First-principles data

compound  system  method  remark  result
the reaction Mo(NH3)I2* → Mo(NH2)(HI)I* on Mo/N-terminated β-Mo2N(001)  -  RPBE//rev-vdW-DF2  this method puts whole depositions too far uphill  reaction energy (each species adsorbed separately) 1.17 eV
α-cristobalite SiO2(101) with 4.9 single silanols per nm²  reaction In-O-H* + TiCl4 → In-O-TiCl3* + HCl (next cycle's ligand exchange; following O-H* + InMe3 → O-InMe2* + CH4 and then O-InMe2* + H2O → O-InMe(OH)* + CH4 and then O-InMe(OH)* + H2O → O-In(OH)2* + CH4; the grafted In is bonded to one O and one OH of the surface), 1.63 nm² cell  r²SCAN+rVV10  other bonds change too; the starting surface has a lower form  zero-point correction to the activation barrier (from the adsorbed state) -0.13 eV; zero-point correction to the transition-state energy (relative to the separated reactants) -0.09 eV; zero-point correction to the reaction energy (from the separated reactants to the separated products) -0.10 eV